First-principles data

Task: estimate the r2SCAN+rVV10 with HSE06 band edges result for monolayer PtSe2 on AuIn2(111) (remark: this method failed a lab check: a barrier's change between two contacts, against spectra).
Answer: electron barrier 0.788 eV and hole barrier 0.953 eV

Q: What does r2SCAN+rVV10 with HSE06 band edges give for a film of face-centered cubic Pt (100) on cubic RuSe₂ (100) (remark: this method failed a lab check: a barrier's change between two metals on one substrate)?
A: The electron barrier is 0.0196 eV and the hole barrier is 1.21 eV.

Q: What does r2SCAN+rVV10 with HSE06 band edges give for a film of orthorhombic Fe₃Al₂Si₄ (010) on orthorhombic SrV₂O₆ (001) (remark: this method failed a lab check: a barrier's change between two metals on one substrate)?
A: The electron barrier is 0.556 eV and the hole barrier is 3.65 eV.

Task: estimate the r2SCAN+rVV10 with HSE06 band edges result for a film of cubic HfRu (110) on orthorhombic Si₂N₂O (010) (remark: this method failed a lab check: a barrier's change between two metals on one substrate).
Answer: electron barrier 3.36 eV and hole barrier 3.29 eV